Simulation summary

r2SCAN+rVV10 run on 1L WSi2N4 in contact with Co(0001) finished: rigid work of separation = 0.467 J m-2, interface distance d = 3.11 Å, work function Φ of the contact = 5.012 eV, vacuum level change (sheet-covered minus bare surface) = -1.154 eV
r2SCAN+rVV10 run on 1L GaSe in contact with RhTe2 finished: rigid work of separation = 0.257 J m-2, interface distance d = 3.491 Å, work function Φ of the contact = 5.196 eV, vacuum level change (sheet-covered minus bare surface) = -0.409 eV
r2SCAN+rVV10 run on 1L MoS2 in contact with Ga(010) finished: rigid work of separation = 0.567 J m-2, interface distance d = 2.592 Å, work function Φ of the contact = 4.808 eV
r2SCAN+rVV10 run on 1L GeS in contact with Mg(0001) finished: rigid work of separation = 0.672 J m-2, interface distance d = 2.637 Å, work function Φ of the contact = 3.856 eV, vacuum level change (sheet-covered minus bare surface) = 0.212 eV
r2SCAN+rVV10 run on 1L SnSe in contact with Pt(110) (remark: the sheet didn't stay whole) finished: rigid work of separation = 3.265 J m-2, interface distance d = 1.648 Å, work function Φ of the contact = 5.396 eV, vacuum level change (sheet-covered minus bare surface) = -1.259 eV
r2SCAN+rVV10 run on 1L MoS2 in contact with Mg(0001) finished: rigid work of separation = 0.646 J m-2, interface distance d = 2.654 Å, work function Φ of the contact = 3.953 eV, vacuum level change (sheet-covered minus bare surface) = 0.702 eV
r2SCAN+rVV10 run on monolayer WS2 on Mo(110) finished: rigid work of separation = 1.607 J m-2, interface distance d = 2.384 Å, work function Φ of the contact = 4.703 eV, vacuum level change (sheet-covered minus bare surface) = -0.172 eV
r2SCAN+rVV10 run on 1L PtSe2 in contact with Au(111) finished: rigid work of separation = 0.798 J m-2, interface distance d = 2.636 Å, work function Φ of the contact = 5.232 eV, vacuum level change (sheet-covered minus bare surface) = -0.407 eV